First-principles data

compound	space group	system	functional	remark	CBM effective mass [m_0]
TiSiC₂	P3m1	-	rev-vdW-DF2	doubtful	0.92
ordered Ga₀.₄Al₀.₆Sb	I4̄m2	under 6 GPa pressure	TPSS	-	0.27
BiScSe₂Te	R3m	-	DFT-LDA	-	0.51
Al₃PAs₂	P3m1	-	PBE+D3(BJ)	-	0.32